Simulation summary

We ran rev-vdW-DF2 on ordered W0.75Mo0.25SeTe [Pm] and found that its calculated band gap E_g is 0.8 eV.
When C2Ge7Pb3 [Cm] is calculated with DFT (PBE), the density of electronic states g(E) within roughly 0.4 eV on either side of the Fermi level is 0.333 states/eV per atom.
We ran DFT (PBEsol) on LiNbOS [Pm] (remark: doubtful: it includes the strain energy of another functional's geometry) and found that its E − E(Pmm2 ordering) is 34.89 meV atom⁻¹.
We ran PET-OMat-S (machine-learned potential) on CoFe2Pd2 [I4mm] and found that its bulk elastic modulus is 156 GPa.